MgFeNpO₆ (P3̄1c, no. 163); r2SCAN+U; ΔE to next VB (same spin): 0.00 eV
Sc3Zn7Ga4 (C2/m); r²SCAN; per-atom electron population of the occupied Ga(4p) states: 3.2; occupied Ga 4p band center relative to the Fermi level: -3.17 eV
Nb5W4Mo (P4/mmm); r²SCAN; Nb 4d projected DOS at the Fermi level (states/eV per Nb atom): 0.41; W 5d projected DOS at the Fermi level (states/eV per W atom): 0.51; Mo 4d projected DOS at the Fermi level (states/eV per Mo atom): 0.51
Fe₂VCl₈ (C2/m, no. 12); HSE06; largest magnitude of the magnetisation integrated over one Fe-centred atomic sphere: 3.85 μ_B; largest magnitude of the magnetisation integrated over one V-centred atomic sphere: 2.30 μ_B; largest magnitude of the magnetisation integrated over one Cl-centred atomic sphere: 0.19 μ_B